Computed values

At the r2SCAN+rVV10 level, non-polar orthorhombic (Pbcn) HfO2 with Ti on 6.25% of the cation sites (clamped to the polar phase's (001) plane at +2% biaxial strain, in its own lowest orientation, one quasi-random Hf30Ti2O64 cell) shows a mean Bader charge of Ti of 2.38 e, a mean Bader charge of Hf of 2.75 e and a mean Bader charge of O of -1.36 e.

According to r2SCAN+rVV10, polar orthorhombic (Pca21) ZrO2 with Ti on 12.5% of the cation sites (clamped to the polar phase's (111) plane at +2% biaxial strain, in its own lowest orientation, one quasi-random Zr28Ti4O64 cell) (remark: the best-oriented polar phase is strongly distorted) has a mean Bader charge of Ti of 2.36 e, a mean Bader charge of Zr of 2.69 e and a mean Bader charge of O of -1.32 e.